Computed values

At the PBE0-D3(BJ)/SMD//B3LYP-D4 with no outer waters and a literature proton hydration energy level, the aqueous acid–base equilibrium [Cu(C2H3O2)(H2O)] ⇌ H⁺ + [Cu(C2H3O2)(OH)]⁻ (ligand, in any protonation state: acetate) (remark: the same calculation in ωB97M-V/SMD missed its lab check; the method's mean absolute error on like measurements is 4.1 log units) shows a pKa at 25 °C of 10.0. At the ωB97M-V/SMD//B3LYP-D4 with no outer waters and a literature proton hydration energy level, C5H9NO4(aq) ⇌ H⁺(aq) + C5H8NO4⁻(aq) (ligand, in any protonation state: L-glutamate) (remark: this method missed its lab check; the method's mean absolute error on like measurements is 3.0 log units) shows a pKa at 25 °C of 3.9 and a standard Gibbs energy of reaction at 25 °C of 22.1 kJ/mol.